Au5Ag4Bi (P3m1), on the lattice of Au5In4Bi; DFT (PBEsol); density of states N(E) averaged over approximately E_F ± 0.2 eV: 0.405 states/eV per atom
Ru-Ni-Al compound RuNi2Al3 (P-3m1, no. 164); DFT (PBEsol); density of states N(E) averaged over approximately E_F ± 0.2 eV: 0.510 states/eV per atom; elastic constant C11: 315.3 GPa; elastic constant C12: 139.8 GPa; elastic constant C13: 103.5 GPa; elastic constant C33: 357.8 GPa; elastic constant C44: 32.26 GPa
NiAs-type NbS; vdW-DF2; density of states N(E) averaged over approximately E_F ± 0.2 eV: 0.796 states/eV per atom; mean magnitude of the group velocity on the Fermi surface: 4.860 10⁵ m/s; modulus of rigidity (Hill average): 78.69 GPa; VRH-averaged elastic modulus E: 198.6 GPa; elastic constant C11: 198.4 GPa; elastic constant C12: 92.86 GPa
Pt5GeP (P4/mmm, no. 123), in the Pt5SnP lattice; WC; density of states N(E) averaged over approximately E_F ± 0.2 eV: 0.458 states/eV per atom
Ru3Mo4 (I4/mmm), on the lattice of W3Mo4; DFT-LDA; density of states N(E) averaged over approximately E_F ± 0.2 eV: 1.270 states/eV per atom
calcium nickel silicide CaNi3Si2 (P6/mmm, no. 191); rMS-RPBEl; density of states N(E) averaged over approximately E_F ± 0.2 eV: 0.607 states/eV per atom
ZrTiVN3 (P3m1), +2.4% biaxial strain in the (0001) plane; revTPSS; density of states N(E) averaged over approximately E_F ± 0.2 eV: 0.547 states/eV per atom; strain-induced change in total energy: 14.69 meV atom⁻¹; mean in-plane stress σ_∥ (positive = tensile): 9.640 GPa
Ca-Zn-Bi compound CaZn2Bi2 (P-3m1, no. 164); HSE06 hybrid DFT; density of states N(E) averaged over approximately E_F ± 0.2 eV: 0.028 states/eV per atom
Fe-Pt compound Fe3Pt (P2/m, no. 10), in the Fe3Ni lattice; LDA (VWN); density of states N(E) averaged over approximately E_F ± 0.2 eV: 1.127 states/eV per atom; mean magnitude of the group velocity on the Fermi surface: 3.034 10⁵ m/s; spin polarization near the Fermi level: -7.73 %; largest on-site spin moment: 2.308 Bohr magnetons; vs experiment: unstrained Fe3Pt (ordered fcc, Pm-3m): ordered moment 2.7 μB (for Fe)
TaSSe (R3m); optB88-vdW; density of states N(E) averaged over approximately E_F ± 0.2 eV: 0.820 states/eV per atom; mean magnitude of the group velocity on the Fermi surface: 2.501 10⁵ m/s
Pd8TeSe (C2, no. 5), (001) biaxial strain, ε = +1%; r2SCAN meta-GGA; density of states N(E) averaged over approximately E_F ± 0.2 eV: 0.639 states/eV per atom; strain-induced change in total energy: 0.501 meV atom⁻¹; mean in-plane stress σ_∥ (positive = tensile): 0.548 GPa
Ag3Ga2 (C2/m); HSE12s; density of states N(E) averaged over approximately E_F ± 0.2 eV: 0.207 states/eV per atom